Simulation summary

With rev-vdW-DF2, we obtain for the reaction Ru(Me-amd)2(CO)2* → Ru(Me-amd)(CO)2* + Me-amd* on Al-terminated RuAl(100) precovered with 2.5 CH3 per nm² (1.61 nm² cell, Me-amd: N,N'-dimethylacetamidinate) (remark: the barrier may be far too high, as the path may not begin at the reactant's lowest pose; DFT didn't follow the whole path) a d$_{TS}$(Ru-N), breaking bond of 2.19 angstrom, an imaginary frequency of the transition state (magnitude, rigid slab) of 96 cm-1, a net adsorbate charge at the transition state from Bader analysis of -1.90 e and a zero-point energy correction to the forward activation energy of -0.08 eV.
With G0W0@ωB97X-D3(BJ)//ωB97X-D3(BJ), we obtain for gaseous RuCp(allyl) (name: (allyl)(cyclopentadienyl)ruthenium) (remark: not checked against measurements) an ionization energy of occupied level 1, counted from the highest, degenerate levels grouped of 7.0 eV, an ionization energy of occupied level 2, counted from the highest, degenerate levels grouped of 7.3 eV, an ionization energy of occupied level 3, counted from the highest, degenerate levels grouped of 7.8 eV, an ionization energy of occupied level 4, counted from the highest, degenerate levels grouped of 8.4 eV, an ionization energy of occupied level 5, counted from the highest, degenerate levels grouped of 9.7 eV and an ionization energy of occupied level 6, counted from the highest, degenerate levels grouped of 10.0 eV.
Calculations on polar orthorhombic (Pca21) Hf0.5Zr0.5O2 ((011) film at +3% biaxial strain, one quasi-random Hf16Zr16O64 cell, uniform polarization reversal with the polar and spacer layers swapping roles) with DFT-r2SCAN (remark: the same calculation in r2SCAN+rVV10 missed its lab check; real films switch at far lower fields) yield an ideal coercive field from the steepest point of the switching energy profile, forward of 6.8 MV/cm and an intrinsic E$_c$ from the steepest slope of the path (backward) of 6.1 MV/cm.
Calculations on an N atom (in C12H29N3Ta; bonded to 2 C and Ta; one of 2 alike) of reacted Ta(NtBu)(NEt2)3 (split into C12H29N3Ta (on O and Zr) and C4H10N (on Zr)) on clean ($\bar{1}$11)-oriented monoclinic ZrO$_2$ surface (surface concentration Γ = 0.56 nm⁻²) with r2SCAN ΔSCF on r2SCAN+rVV10 geometries (remark: not checked against measurements; other products may be lower) yield a ΔBE(N 1s) relative to N coordinated to 2 C and one Ta in gaseous Ta(NtBu)(NEt2)3 of 0.66 eV, an initial-state part of the N 1s shift (relative to N bonded to 2 C and Ta in gaseous Ta(NtBu)(NEt2)3) of 1.56 eV and a final-state (screening) part of the N 1s shift (relative to N bonded to 2 C and Ta in gaseous Ta(NtBu)(NEt2)3) of -0.90 eV.
With DFT-r2SCAN, we obtain for a Ta atom occupying a Zr lattice site (TaZr) in antiferroelectric PZO (remark: this charge state isn't settled) a Bader charge of the Ta atom in charge state +1 of 3.02 e and a Bader charge of the Ta atom in charge state -4 of 2.68 e.
Calculations on the gas-phase dissociation AsH(NEtMe)2 → As(NEtMe)2 + H with B2GP-PLYP-D3(BJ)//ωB97X-D3(BJ) (remark: not checked against measurements) yield a dissociation energy at 0 K of 2.79 eV.
Calculations on Cl at the coincidence interface of Ru(0001) with β-Si3N4(0001) (one solute atom per 1.58 nm², matched at 25:3 surface cells, rotated by 30°, Si3N4 strained by 2.6% and 2.6%) with RPBE (remark: not checked against measurements; an idealized interface, with no sites tried inside the Si3N4) yield a lowest segregation energy, referenced to a substitutional site in bulk Ru (negative values favour segregation) of -3.10 eV.
Calculations on the decomposition of SiH$_3$CH$_3$* to SiH$_2$CH$_3$* + H* over silicon-terminated tetragonal MoSi$_2$(112) with preadsorbed bromine (6.5 atoms/nm²) (slab cell with a surface area of 1.24 nm²) with harmonic transition-state theory on r2SCAN+rVV10//rev-vdW-DF2 (remark: the same calculation in rev-vdW-DF2 missed its lab check on clean surfaces' barriers; the surface itself rearranges; the layer rearranges into a higher form than its reference, and a lower one may exist; the layer has a lower arrangement that the search missed) yield a lg(k$_{rev}$/s⁻¹) at 300 °C, site-normalised, unit coverages of 1.4.